First-principles data

Compound & System & Method & IAO-derived charge on the calcium atom [e] & Intrinsic atomic orbital charge on the oxalate ligand [e] & IAO group charge averaged over the water ligands [e] & Highest IAO charge on any H atom [e] \\
\hline
aqueous species Ca(C$_{2}$HO$_{4}$)(H$_{2}$O)$_{6}$⁺ & dodecahedral, singlet, ligand bound by 2 carboxyl O, protonated at carboxyl O; ligand, in any protonation state: oxalate & ωB97M-V/SMD//B3LYP-D4 with no outer waters & 1.75 & -0.92 & 0.03 & 0.435 \\